{"formula": "Ag16BiGa8Al7Te32", "sg": "I-4", "xc": "r2SCAN+rVV10", "magnetic moment per atom [Bohr magnetons per atom]": 0.00}